Calculated properties

Task: estimate the DFT-r2SCAN result for Cu₂PtAl [F4̄3m].
Answer: mean atomic volume 13 Å^3/atom

Task: estimate the DFT-r2SCAN result for NiCu₃ [Pm3̄m].
Answer: reflectance dip wavelength 650 nm and reflectance at the dip 60 %

Q: What does DFT-r2SCAN give for CaCu₉In₂ [R3̄m]?
A: The g(EF) is 0.30 per eV per atom.

Q: What does DFT-r2SCAN give for Cs₂PoF₆ [P3̄m1]?
A: The Po–F nearest-neighbor distance is 2.15 angstrom and the Cs–F nearest-neighbor distance is 3.07 angstrom.

Task: estimate the r²SCAN shifted to the HSE06 gap result for NaBiCr2O8 [I-4m2].
Answer: refractive index at 589 nm (E ⊥ c) 2.25 and refractive index nc at 589 nm 2.51

Q: What does r²SCAN+rVV10 give for Sc₆Bi₂Sb₃Te [C2/m]?
A: The ωp is 3.07 eV, the rms band velocity at the Fermi level is 6.12 ×10⁵ m/s, the ρ0 × λ is 32.5 ×10⁻¹⁶ Ω m², the minimum unscreened plasma frequency is 2.95 eV, the max. plasma freq. is 3.16 eV and the resistivity × MFP along the best axis is 30.5 ×10⁻¹⁶ Ω m².

Task: estimate the DFT-r2SCAN result for Ac₂Hg₃O₆ [C2/m].
Answer: density of states effective mass for electrons 0.62 m_e, effective density of states in the conduction band at 300 K 1.2e+19 cm^-3, energy difference between the first and second conduction bands 0.60 eV, mh 2.3 m_e, hole density-of-states effective mass 4.0 m_e and effective density of states in the valence band at 300 K 2e+20 cm^-3

Task: estimate the DFT-r2SCAN result for YNiSi₂ [R3̄m].
Answer: elastic constant C11 268 GPa, elastic constant C12 100 GPa, elastic constant C13 65.8 GPa, elastic constant C33 179 GPa, elastic constant C44 80.1 GPa and elastic constant C14 39.2 GPa